Computed values

Within DFT-PBEsol, W2Ru5 (R-3m) is found to have a bulk modulus of 326 GPa.